Simulation summary

## SrCa2YPt (P4/mmm), neutral Sr vacancy defect (VSr), 30-atom supercell
WC results
N(E) within ~0.4 eV of EF: 0.732 states/eV per atom

## Hf2TiSi2 (P4/mbm), neutral Ti-on-Hf antisite, 30-atom cell
rev-vdW-DF2 results
N(E) within ~0.4 eV of EF: 0.806 states/eV per atom

## MgYSn2 (P4/mmm), Li dopant on a Mg site (LiMg), site fraction 1/8
HISS results
N(E) within ~0.4 eV of EF: 0.403 states/eV per atom

## ordered Sn0.1875Si0.3125Ge0.5 (R3m), P dopant on a Ge site (PGe) (site 4 of 8), doped with 12.5% phosphorus
r2SCAN+SOC results
N(E) within ~0.4 eV of EF: 0.105 states/eV per atom

## ordered TiTa0.5Nb0.5Co6 (P4/mmm)
DFT (LDA) results
N(E) within ~0.4 eV of EF: 1.270 states/eV per atom

## Cr4AgZnTe2Se6 (R3m)
DFT-HSE06 results
N(E) within ~0.4 eV of EF: 0.229 states/eV per atom
spin polarisation in the vicinity of the Fermi level: 35.43 %
maximum local spin moment: 3.208 Bohr magnetons

## Ti3Fe8Pt (P3m1)
r2SCAN+rVV10 results
remark: doubtful
N(E) within ~0.4 eV of EF: 0.744 states/eV per atom
spin polarisation in the vicinity of the Fermi level: -35.17 %
maximum local spin moment: 2.658 Bohr magnetons

## PtNiPb2O6 (R3), neutral Pb vacancy defect (VPb) (site 1 of 2), 40-atom supercell
DFT (LDA) results
remark: not the ground state
N(E) within ~0.4 eV of EF: 0.421 states/eV per atom
spin polarisation in the vicinity of the Fermi level: -25.25 %
total magnetic moment per cell: 6.314 Bohr magnetons
maximum local spin moment: 1.255 Bohr magnetons

## Pb2CdS2Se (I4/mmm), Ga dopant on a Pb site (GaPb), site fraction 1/10
DFT-HSE06 results
N(E) within ~0.4 eV of EF: 0.155 states/eV per atom

## Zr2V3Ir (R-3m), Ta dopant on a vanadium site (Ta_V), site fraction 1/12
DFT-HSE06 results
N(E) within ~0.4 eV of EF: 0.447 states/eV per atom

## ordered Ba0.75Sr0.25Au (Im-3m), neutral Sr vacancy defect (VSr), 32-atom supercell
OFR2 results
N(E) within ~0.4 eV of EF: 0.724 states/eV per atom

## Hf2Co3Si4 (P21/c), neutral Co-on-Hf antisite, 36-atom cell
DFT-PBEsol results
N(E) within ~0.4 eV of EF: 0.522 states/eV per atom
spin polarisation in the vicinity of the Fermi level: -2.13 %
total magnetic moment per cell: 1.027 Bohr magnetons
maximum local spin moment: 0.759 Bohr magnetons

## RhCo8S8 (I4/mmm), Sn substituting for Co, 1 in 16
OFR2 results
N(E) within ~0.4 eV of EF: 0.556 states/eV per atom

## NiAs-type AlAs, Br substituting for As, 1 in 24
HSEsol results
N(E) within ~0.4 eV of EF: 0.096 states/eV per atom

## TiAl (P3m1)
MS-B86bl results
N(E) within ~0.4 eV of EF: 0.847 states/eV per atom

## Nb4Co3RuAl2 (C2)
optB88-vdW results
N(E) within ~0.4 eV of EF: 0.959 states/eV per atom